- Mg2Ge (space group P4/nmm), lead substituting for magnesium (12-fold site), 1/16 substitution: SOGGA11 substitution energy 1.27 eV
- D022 TaPd3 (space group I4/mmm), Mn substituting for Pd (site 1 of 2), 1 in 27: PBEsol substitution energy 1.05 eV